DFT results

At the AM05 level, In3SiCN3 (space group Pm, monoclinic) shows a theoretical band gap of 0.90 eV.
At the PBEsol level, Y3Ru2In (space group P4/mmm, tetragonal) (biaxially strained by -1% in the (110) plane) shows a theoretical band gap of 0.00 eV.
According to HSE06, FeNi4 (space group Immm, orthorhombic) (biaxially strained by +1.5% in the (100) plane) has a theoretical band gap of 0.00 eV.
At the WC level, Ni5Ag3 (space group Cmmm, orthorhombic) (cell parameters taken from Pd5Ag3) shows a theoretical band gap of 0.00 eV.